Computed values

cubic AlAs8Ga7 [#216], Rh dopant on a Ga site (Rh_Ga), chemically ordered alloy, 4a site, 4 As neighbors, mean bond length 2.46 Å; r2SCAN meta-GGA; d_min(Rh–As), q = +2: 2.38 Å; off-center displacement of Rh (charge state +2): 0.06 Å; d_min(Rh–As), q = +1: 2.39 Å; off-center displacement of Rh (charge state +1): 0.01 Å; d_min(Rh–As), q = 0: 2.37 Å; off-center displacement of Rh (charge state 0): 0.09 Å